Within r2SCAN+rVV10, a Ti atom (in I3Ti; bonded to 3 I, and to O and 2 Ir of the surface) of reacted TiI4 (split into I3Ti (on Ir and O) and I (on Ir)) on Ir(111) with a quarter monolayer of O adsorbed at fcc hollows in a (2×2) pattern (at a coverage of 0.98/nm²) (remark: other products may be lower) is found to have a min. Ti-I bond distance of 2.65 Å, a longest Ti–I bond of 2.92 Å, a Ti–O(surf) bond length of 1.71 Å, a length of the shortest bond from titanium to surface iridium of 2.64 Å, a max. Ti-Ir bond length (adsorbate-substrate) of 3.37 Å and a height z (z = 0 at the top heavy atom of the adsorbate-free surface) of 1.3 Å.